DFT results

AFQMC on cohesion (with the RPA's size correction) predicts that Cs2KSbF6 [Fm-3m] has an AFQMC cohesive energy of 3.816 eV per atom and a fraction of the cohesive energy due to electron correlation of 38 %.
r²SCAN predicts that lithium palladium boride (Li2Pd6B) [P4/mmm, no. 123] has a K0 of 131 GPa.